Calculated properties

We ran r2SCAN on cobalt at the palladium position (6-fold site) in Pd2TlSe3 (P-3m1) (1 out of 12) and found that its substitution energy E_sub is 0.3 eV.
We ran vdW-DF-cx on hydrogen at the oxygen position in Zr3O (R-3c) (1 out of 8) (remark: doubtful: it includes the strain energy of another functional's geometry) and found that its substitution energy E_sub is 5.4 eV.
When KCrSeTe (R3m) is calculated with PBEsol, the largest local spin magnetic moment μ_spin is 3.033 μB.
We ran r2SCAN on Al2AsSb (Pmc2_1) and found that its m_h* (harmonic average over directions) is 0.284 m_e.
We ran HSE06+D3 on a sheet of TeSe2 (C2) (2-layer) and found that its electron effective mass m* is 0.64 m_e.
When silicon at the aluminum position in SrBi2Al2O7 (R32) (1 out of 8) is calculated with PBEsol+D3 (remark: doubtful: it includes the strain energy of another functional's geometry), the substitution energy E_sub is 0.6 eV.
We ran vdW-DF-cx on Y4Au3Zn (P4/mmm) (remark: doubtful: it includes the strain energy of another functional's geometry) and found that its E_form is -0.8 eV per atom.
We ran r2SCAN on bismuth at the tellurium position (next to 2 Cd, 1 Hg and 1 Zn) in CdHgZn2Te4 (Pm) (1 out of 16) and found that its a-axis lattice constant is 7.451 Å, its cell length b is 4.437 Å, its c lattice constant is 7.725 Å, its ⟨d_NN⟩ (dopant site, 4-fold coordination) is 2.773 Å and its relative variation of the volume per atom is 0.165 %.
When CoAg (P-3m1) is calculated with MACE-MPA-0 (machine-learned potential), the average volume per atom is 15 Å^3/atom.
We ran optPBE-vdW on Pd2CuIn4 (R-3m) and found that its density of states N(E) averaged over approximately E_F ± 0.4 eV is 0.431 states/eV per atom.
We ran r2SCAN on Hf3ZrO2 (C2/m) and found that its S-wave velocity of the polycrystalline material is 3.129 km s⁻¹ and its Debye temperature from elastic constants is 414.9 K.
We ran WC on the MgZn2P2 (11-20) surface (P-3m1) (film thickness 7.8 Å) and found that its electron affinity χ is 3.8 eV.